Simulation summary

Q: What does r2SCAN give for the palladium carbide Pd₁₆C (Im-3m) (spin polarization neglected)?
A: The ΔHf is 0.03 eV per atom.

Q: What does r2SCAN give for an ordered Zr₀.₈Ti₀.₂N(31-2) slab (C2/m)?
A: The vacuum work function is 2.20 eV.

Q: What does r2SCAN give for ordered Mg₀.₁₂₅Zn₁.₈₇₅SiO₅ (P1)?
A: The mass per unit volume is 3.57 g/cm3, the energy above the convex hull of competing phases is 117 meV per atom and the cohesive energy per atom is 4.64 eV per atom.

Q: What does r2SCAN give for the barium manganese ruthenium oxide Ba₃Mn₂RuO₉ (R3m)?
A: The net magnetic moment μ is 0.00 μB/atom.

Q: What does r2SCAN+rVV10 give for NaPd2Se3 (P-3m1)?
A: The ΔHf is -0.59 eV per atom.

Task: estimate the r2SCAN+rVV10 result for KLi₂SbS₄ (I-42m).
Answer: K0 30 GPa

Task: estimate the r2SCAN result for a Hf₆CN₂(2-1-12) slab (P-31m).
Answer: surface energy per unit area 2.05 J/m2

Q: What does HSE06 give for gamma-Ca₂SiO₄ (Pnma)?
A: The calculated electronic band gap is 5.93 eV.

Task: estimate the r2SCAN result for a neutral tellurium monovacancy (V_Te) in GeSiTe₃ (P2₁/c).
Answer: total magnetic moment difference (cell with one vacancy minus perfect cell) 0.00 μ_B

Task: estimate the r2SCAN result for Mn₃Pd₇ intermetallic (C2/m).
Answer: modulus of elasticity in shear 58 GPa and Young's modulus (Y) 156 GPa

Q: What does r2SCAN+U give for the manganese iron gallium oxide MnFeGaO₄ (Imma)?
A: The modulus of elasticity in shear is 66 GPa and the Young's modulus (Y) is 177 GPa.

Task: estimate the r2SCAN+rVV10 result for CoSn₈ intermetallic (P-62m).
Answer: K0 55 GPa